Simulation summary

Crystal; Space group; Functional; Result
AlHfMoTi; F-43m, cubic; r2SCAN meta-GGA; "CIELAB lightness L* 76; colour parameter a* 1; CIELAB b* -3; C*ab 3"
zincblende magnesium sulphide; -; r2SCAN meta-GGA; "average Bader volume per Mg atom 6.3 Å3; average Bader volume per S atom 39.0 Å3"
NiIr; I41/amd; r2SCAN meta-GGA; "modulus of rigidity (G) 143 GPa; Young's modulus 370 GPa; Poisson's ratio ν 0.29; density 16.8 g/cm³; bulk modulus 294 GPa; universal anisotropic index 0.51"
AgBi2CuO2S2; P-4m2, tetragonal; r2SCAN meta-GGA; density 8.37 g/cm³